According to r2SCAN+rVV10, ZrO2 (polar orthorhombic Pca2₁) doped with Er on 6.25% of the cation sublattice and charge-balanced by vacancies on 1.56% of O sites ((111) film at -2% biaxial strain, one quasi-random Zr30Er2O63 cell, uniform polarization reversal through the tetragonal structure) (remark: this method missed its lab check; real films switch at far lower fields) has an intrinsic switching field from the maximum slope of the energy path, forward of 8.1 MV/cm and a backward-switching intrinsic Ec, from the steepest gradient of the energy–polarization path of 6.1 MV/cm.
At the transition-state theory with Eckart tunneling on ωB97M-V//ωB97X-D3(BJ) level, the gas-phase abstraction Ir(acac)(cod) + CH3 → Ir(cyclo[CH2CH2CHCHCH2CHCHCH])(acac) + CH4 (acac: acetylacetonate, cod: 1,5-cyclooctadiene) (remark: not checked against measurements) shows a decadic logarithm of the reaction rate constant in cm³ per molecule per second at 100 °C in the high-pressure limit of -17.6, a decadic logarithm of the reaction rate constant in cm³ per molecule per second at 200 °C in the high-pressure limit of -16.7, a decadic logarithm of the reaction rate constant in cm³ per molecule per second at 300 °C in the high-pressure limit of -16.1 and a decadic logarithm of the reaction rate constant in cm³ per molecule per second at 400 °C in the high-pressure limit of -15.6.
According to PW6B95-D3(BJ)//ωB97X-D3(BJ), the product complex of the gas-phase ligand exchange Ta(N(CH3)2)5 + Si2H6 → TaH(N(CH3)2)4 + CH3N(CH3)SiH2SiH3 (singlet) (remark: not checked against measurements) has a 298 K enthalpy referenced to the isolated reactants of -12.0 kJ/mol.
According to PBEsol with a finer k-mesh on r2SCAN+rVV10 geometries, FE Hf0.5Zr0.5O2(111) (Pca2_1) between (111)-oriented platinum plates with no voltage across them (6 cation planes thick, ordered alloy, fcc Pt strained to fit the film, abrupt single-domain model, polarization counted from cubic fluorite, with Nb in place of all the outermost cations and 1/2 O added for each outermost cation at its top interface, at the bottom electrode) (remark: the same calculation in r2SCAN+rVV10 missed its lab check; an electrode reconstructed; rough, as the potential in the film isn't linear; includes any change in the interface's bonding) has a Φn(P away from electrode) − Φn(P toward electrode) of 0.06 eV.
At the HSE06 on r2SCAN+rVV10 geometries level, monoclinic P21/c ZrO2 with 12.5% cation-site Ho doping and 3.12% of O sites vacant for charge compensation (stress-free, one quasi-random Zr28Ho4O62 cell) (remark: not checked against measurements; 4f levels left out) shows a theoretical energy gap (counting any defect levels) of 5.06 eV.
According to r2SCAN, an extra O atom in amorphous ZrB2 (in one cell, at the most stable site, with nearby atoms Zr 2.10, Zr 2.12, Zr 2.14, Zr 2.19 Å away) (remark: a learned potential made the glass) has an O Bader charge of -1.37 e, an estimated oxygen partial volume v_O of 8.6 Å^3 and a max. displacement u_max of the host atoms (reached by B) of 0.51 Å.
At the r2SCAN+rVV10 level, the reaction InCH3(g) → InCH3* (adsorption of a growth species) on clean AlAs(001) with the β form of the centred (4×4) reconstruction (1.28 nm² cell) (remark: a bond of the slab itself opens; its k-points omit Γ, so the gap may be too wide) shows a pre-adsorption slab HOMO vs. E_vac of -5.33 eV, an E_LUMO of the slab before adsorption, referenced to the vacuum level of -4.16 eV, a HOMO energy of the slab with the adsorbed molecule vs. vacuum of -4.87 eV and a lowest unoccupied level of the slab with the molecule adsorbed, relative to vacuum of -4.00 eV.
At the optB88-vdW//rev-vdW-DF2 level, the reaction SiH3N(CH3)2* → N(CH3)2* + SiH3* on Si-terminated IrSi(011) (axes b < a < c) precovered with 7.6 Si per nm² (1.57 nm² cell) (remark: the same calculation in rev-vdW-DF2 missed its lab check on clean surfaces' barriers; the clean surface's value is doubtful) shows a TS energy shift, covered minus clean surface, gas-referenced of 0.51 eV.
According to r2SCAN+rVV10, the reaction Pd* + 2 Cl* + H2(g) → Pd vacancy + PdHCl(g) + HCl(g) at a top Pd atom (originally bonded to 4 Cl) on (110) facet of α-PdCl2 (1.55 nm² cell) (remark: this method missed its lab check on which materials etch) has a total reaction energy per atom removed of 5.44 eV.
At the r2SCAN + Landauer transport level, the manganese-containing Σ = 7 (321)[-111] symmetrical tilt boundary in body-centred cubic Mo (substituting for Mo, 2.69 solute atoms per nm²) (remark: this method missed its lab check on pure metals' clean boundaries; the solute changed the boundary's structure; the functionals differ widely on the added resistance; what a magnetic solute adds depends strongly on the functional; the functionals differ on the solute's moment; may not be converged) shows a ΔRA relative to the clean boundary of 0.178 fΩ m², an ASR (area-specific resistance) of 0.945 fΩ m², an average electron reflection coefficient of 52.9 % and a ballistic Landauer conductance per unit area of 0.5602 ×10¹⁵ S/m².
At the r2SCAN on HSE06 geometries level, a nearest-neighbor Bi_Ge–P_Ge pair in diamond-cubic Ge (at the measured lattice, charge +1, spin 1/2, about Cs symmetry, nucleus: Ge with 3 Ge at 2.42 to 2.44 Å and 1 Bi at 2.70 Å, 4.52 Å from the atom with the most spin, mean of 2 alike) (remark: this charge is never the stable one; the isotropic part lacks core polarization) shows a ⁷³Ge isotropic HF parameter a of -18.4 MHz and a uniaxial part (A∥ − A_iso)/2 of the Ge-73 hyperfine tensor of -4.64 MHz.
At the HSE06 on r2SCAN geometries level, an O atom (bonded to 2 Ga and 1 Zn; to 2 Ga and 2 Zn without the defect; 3.12 Å from the defect) at an O vacancy (charge +2; the missing O was bonded to 1 Ga and 3 Zn; nearest metals Ga at 2.2 Å, Zn at 2.7 Å, Zn at 2.8 Å, Zn at 2.8 Å and Zn at 3.1 Å) in amorphous Ga-Zn oxide (Ga:Zn = 1:1) (remark: such values missed their lab check; a learned potential made the glass; includes a lasting rearrangement of the glass) shows an electric quadrupole coupling constant C_Q of the O-17 nucleus of 6.22 MHz.
According to PBEsol on HSE06 geometries, a nearest-neighbor F_O–W_Hf pair in ordered Hf0.5Zr0.5O2 (Pc) (polar orthorhombic phase, Hf and Zr in alternate (001) planes, charge 0, spin 3/2, on the O site with 2 Hf and 1 Zr at a mean 2.11 Å, about C1 symmetry, nucleus: O with 2 Zr at 2.01 to 2.14 Å and 1 W at 2.06 Å, 2.06 Å from the atom with the most spin) (remark: the sign means little, as η is near 1) has a ¹⁷O nuclear quadrupole coupling e²Qq/h of -2.11 MHz.
At the binary-encounter-Bethe (BEB) theory on G0W0 levels//ωB97X-D3(BJ) level, gaseous PtF6 (name: platinum hexafluoride) (remark: not checked against measurements) shows a total electron-impact ionization cross section at the peak of 11.8 Å² and a peak position of the electron-impact ionization cross section of 116 eV.
At the PBEsol on r2SCAN+rVV10 geometries level, (0001)-oriented wurtzite AlN between short-circuited titanium-terminated TiN(111) electrodes (8 cation planes thick, rock-salt TiN strained to fit the film, abrupt single-domain model, with 1/3 N added for each outermost cation at its top interface, at the top electrode) (remark: the same calculation in r2SCAN+rVV10 missed its lab check; includes any change in the interface's bonding) shows a Φn(P away from electrode) − Φn(P toward electrode) of -0.07 eV.
According to r2SCAN+rVV10, the reaction GaCl2* + H* → GaCl* + HCl(g) (elimination from an adsorbed fragment; the group's Cl leaves with the other site's H) at two bonded surface atoms (Al-H and N-GaCl2) on otherwise clean AlN(10-10) (1.23 nm² cell) (remark: the saddle covers only part of the step; the surface rearranged as it relaxed) has a zero-point correction to the activation barrier of -0.03 eV.